Simulation summary

1. C4Hf2LuSc3 in C2, No. 5: DFT (PBEsol) formation energy per atom -0.59 eV per atom
2. Ti3WIr2 in P4/mmm: r2SCAN meta-GGA formation energy per atom -0.69 eV per atom
3. Co6TaW in P4/mmm, No. 123: DFT (PBEsol) formation energy per atom -0.20 eV per atom
4. CsF6RbTe in P3, No. 143: OFR2 formation energy per atom -2.45 eV per atom
5. AgBaMg in P-6m2, No. 187: PET-OMAD-S (machine-learned potential) formation energy per atom -0.13 eV per atom
6. Pb6CdSTe6 in R3m: r²SCAN-L (remark: doubtful: it includes the strain energy of another functional's geometry) formation energy per atom -0.51 eV per atom
7. MgS5Sr4 in I4/mmm, No. 139: PET-MAD-S 1.6 (machine-learned potential) formation energy per atom -2.27 eV per atom
8. Co4Ni4As3P in I4mm: vdW-DF2 formation energy per atom -0.11 eV per atom